At the ωB97M-V//ωB97X-D3(BJ) level, gaseous RhOCl (name: chlorooxorhodium) shows a ΔE_relax (anion, neutral geometry → anion geometry) of -0.61 eV.

At the ωB97M-V//ωB97X-D3(BJ) level, gaseous ZnCl2(AsH3) (name: (arsine)dichlorozinc) shows a ΔE_relax (anion, neutral geometry → anion geometry) of -0.83 eV.

At the ωB97M-V//ωB97X-D3(BJ) level, gaseous NHiPr (name: isopropylaminyl radical) shows a ΔE_relax (anion, neutral geometry → anion geometry) of -0.10 eV.

At the ωB97M-V//ωB97X-D3(BJ) level, gaseous SeOBr (name: bromooxoselenium) (remark: a ground state's spin is unsure) shows a ΔE_relax (anion, neutral geometry → anion geometry) of -0.33 eV.

According to ωB97M-V//ωB97X-D3(BJ), gaseous FeF(CO) (name: carbonylfluoroiron) (remark: spin-contaminated) has a ΔE_relax (anion, neutral geometry → anion geometry) of -0.17 eV.

At the ωB97M-V//ωB97X-D3(BJ) level, gaseous Zr(MeCp)2Me (name: methylbis(methylcyclopentadienyl)zirconium) (remark: a ground state's spin is unsure) shows a ΔE_relax (anion, neutral geometry → anion geometry) of -0.06 eV.

At the ωB97M-V//ωB97X-D3(BJ) level, gaseous YCp3 (name: tris(cyclopentadienyl)yttrium) (remark: more diffuse functions might bind the anion more) shows a ΔE_relax (anion, neutral geometry → anion geometry) of -0.10 eV.

At the ωB97M-V//ωB97X-D3(BJ) level, gaseous CoF2(OH) (name: difluoro(hydroxo)cobalt) shows a ΔE_relax (anion, neutral geometry → anion geometry) of -0.48 eV.

At the ωB97M-V//ωB97X-D3(BJ) level, gaseous FeOF2 (name: difluorooxoiron) shows a ΔE_relax (anion, neutral geometry → anion geometry) of -0.55 eV.

According to ωB97M-V//ωB97X-D3(BJ), gaseous TiCl4(PH3) (name: tetrachloro(phosphine)titanium) has a ΔE_relax (anion, neutral geometry → anion geometry) of -0.51 eV.

According to ωB97M-V//ωB97X-D3(BJ), gaseous TiCpBr (name: bromo(cyclopentadienyl)titanium) (remark: a ground state's spin is unsure) has a ΔE_relax (anion, neutral geometry → anion geometry) of -0.05 eV.

According to ωB97M-V//ωB97X-D3(BJ), gaseous AsClBr (name: bromochloroarsenic) (remark: a ground state's spin is unsure) has a ΔE_relax (anion, neutral geometry → anion geometry) of -0.20 eV.